Simulation summary

revPBE0+SOC run on ordered Mg₀.₇₅Zn₀.₂₅Se (R3̄m, rhombohedral) finished: computed smallest valence-to-conduction band gap at the same k-point = 2.868 eV